a (11-20)-oriented Be1 K4 P2 surface [R-3m, No. 166] (8.3 Å thick) was studied in HSEsol, where its calculated smallest direct gap equals 0.815 eV. Within vdW-DF-cx, Re_Mo (site 2 of 3) in Mo6 Nb1 V1 [P4/mmm, No. 123] (on 1 of 24 sublattice sites) is found to have a DOS within ~0.4 eV of EF of 0.543 states/eV per atom.